Calculated properties

formula  space group  case  functional  remark  result
Ru(0001) with one hcp-bound O atom per four top-layer Ru atoms (2×2 periodicity)  -  Cl atom (bonded to 3 Ru of the surface; one of 2 alike) of reacted Cl2 (split into 2 × Cl (on Ru)), adsorbate coverage of 0.99 per nm²  r2SCAN on r2SCAN+rVV10 geometries  other products may be lower  Bader charge on Cl in the ground state -0.41 e; Bader charge on core-ionised Cl, counting the hole's positive charge 0.00 e; gain in QTAIM electron population of the adsorbate due to the core hole (exaggerates the charge transfer) 0.60; initial-state ΔBE(Cl 2p3/2) range across like atoms (max − min) 0.17 eV
Al(EtCp)(CH3)2 adsorbed on Al/Ni-terminated NiAl(110)  -  -  RPBE//rev-vdW-DF2  the same calculation in rev-vdW-DF2 missed its lab check  E_ad (negative = bound) 0.82 eV; formation energy (reference species: Al(s), CH4(g), H2(g)) 10.16 eV
Nb,N-codoped monoclinic ZrO2 (P21/c) with Nb on 6.25% of cation sites and N on 3.12% of anion sites  -  unstressed, disorder represented by a single Zr30Nb2O62N2 quasirandom cell  r2SCAN+rVV10  -  effective coordination number (ECN) of Nb 6.2; mean bond length at Nb sites 2.056 Å; effective coordination number (ECN) of Zr 6.7; mean bond length at Zr sites 2.142 Å; effective coordination number (ECN) of O 3.4; mean bond length at O sites 2.138 Å
diethylzinc on clean Co(0001)  -  coverage 0.68 per nm², reacted: split into ZnC2H5 (on Co) and C2H5 (on Co), 1 Zn-C bond opened  r2SCAN+rVV10  this method missed its lab check; other products may be lower  reactive adsorption energy relative to the gas-phase molecule (negative = exothermic) -2.32 eV
gaseous SiCl(NMe2)3  -  -  PBE0-D3(BJ)  -  d_Si-Cl (central atom-ligand bond) 2.093 Å; d_Si-N (central atom-ligand bond) 1.700 Å; IAO net atomic charge on the central silicon atom 1.41 e; q(Si) of the central atom from Bader analysis 3.11 e
cleavage of the Si–Si bond in the Si cluster model Si(SiH3)(OH)2-SiH3 by NH3 in water  -  with 3 extra explicit water molecules and 1 M etchant, via an associative route  ωB97M-V/C-PCM//B3LYP-D4  this method missed its lab check  Gibbs free energy of the reactant complex relative to the separated reactants at 25 °C 17.3 kJ mol⁻¹; ΔG_TS1 relative to the sum of the isolated reactants (Si–N bond making, T = 25 °C) 49.5 kJ mol⁻¹; relative free energy ΔG of the adduct IM1 at 25 °C (separated reactants taken as zero) 49.9 kJ mol⁻¹; free energy of the second transition state (Si–Si bond breaking) with respect to the isolated reactants at 25 °C 93.5 kJ mol⁻¹; ΔG of the second intermediate vs. separated reactants (bond broken, new group bound to the center, 25 °C) 85.7 kJ mol⁻¹; Gibbs free energy of TS3 (H transfer) relative to the separated reactants at 25 °C 89.6 kJ mol⁻¹
V_O near the interfaces of SiO2 on the two polar faces of 4H-SiC  -  depth 5.0 Å from interface 1 into amorphous SiO2, 4H-SiC Si face (0001), site bonded to 2 Si  HSE06  one site in one model; a metastable level; this method missed its lab check; includes rebonding  vertical transition level for charge +2 to +1 above the VBM of 4H-SiC 3.23 eV; reorganisation energy released in charge state +1 after vertical charge transition from +2 2.65 eV; ΔQ (+2/+1) 10.1 amu^½ Å
m-Hf0.5Zr0.5O2 (100) slab in vacuum (P21/c, 6 cation layers)  -  alternating Hf and Zr planes, 1 O per surface per 27 Å² cell replaced by 2 Cl each  HSE06 on r2SCAN+rVV10 geometries  not checked against measurements  surface formation energy (mean of both faces, relative to the crystal and free HCl and H2O at 0 K) 1.0 J/m²; ΔE vs. bulk m-phase (P21/c) and free HCl and H2O at 0 K 282.8 meV per cation; total-energy change per oxygen atom of the bare film replaced by 2 Cl, with uptake of HCl and release of H2O (exothermic if negative) -1.240 eV; magnitude of the vacuum-level offset between the two faces 0.00 eV; IP − IP_bare (each from the bulk valence band edge and averaged over both faces) 1.21 eV
tetragonal Mo5Si3  I4/mcm  randomly distributed substitutional Mo on Si sites, Si-site fraction 17%, overall site fraction 6.2/100, no phonons, direction-averaged  PBEsol + Kubo-Greenwood  not checked against measurements; may be somewhat high, as the method gives the perfect crystal a resistivity too  residual (zero-temperature) resistivity 118 μΩ·cm; specific residual resistivity of the defects ρ_0/c 19 μΩ cm per % of sites
gas-phase reaction Y(nPr)3 → YH(nPr)2 + propene  -  -  ωB97M-V//PBE0-D3(BJ)  not checked against measurements; the saddle lies below the separated products  enthalpy of activation at 298 K (one step) 66.8 kJ mol⁻¹; Gibbs free energy of activation at 298 K and 1 bar (one step) 65 kJ mol⁻¹; Gibbs free energy of activation at 500 K and 1 bar (one step) 64 kJ mol⁻¹; Gibbs free energy of activation at 700 K and 1 bar (one step) 64 kJ mol⁻¹
interstitial-type O defect near the boundary of non-crystalline Al2O3 on non-crystalline InGa3Zn2O8  -  within amorphous InGa3Zn2O8, 1.6 Å off interface 2, attached to 1 O in charge state q = +2, to 2 Ga and 1 Zn in charge state q = -2, electron chemical potential at the VBM of a-InGa3Zn2O8, O2 molecules as reference  r2SCAN  one site in one model; includes a wider rearrangement of the stack; not converged with the cell's size; not checked against measurements  ΔH_f (q = +2) -0.30 eV
a-In–Ga–Zn–O with cation ratio In:Ga:Zn = 2:2:1  -  Zn atom (bonded to 4 O; 3.67 Å from the defect) at interstitial H (charge -1; as H on metal; nearest metals Zn at 1.6 Å, In at 2.3 Å, In at 2.6 Å, Ga at 3.4 Å and In at 3.6 Å)  LAK on r2SCAN geometries  such values missed their lab check; a learned potential made the glass; usually not the lowest form at this charge  ⁶⁷Zn quadrupole coupling constant (C_Q) 31.0 MHz